First-principles data

4H-SiC (P63mc), B on C's site next to Si on C's site, 4H polytype, charge 0, spin 1/2, on the quasi-cubic site of C and the quasi-cubic site of C, about C1 symmetry, nucleus: Si with 2 C at 1.85 Å, 1 B at 1.92 Å and 1 Si at 2.19 Å, 1.92 Å from the atom with the most spin by DD-PBE0 on HSE06 geometries (remark: the isotropic part lacks core polarization) → ²⁹Si a_iso -4.05 MHz, anisotropic ²⁹Si hyperfine constant b (A∥ = a + 2b) -21.8 MHz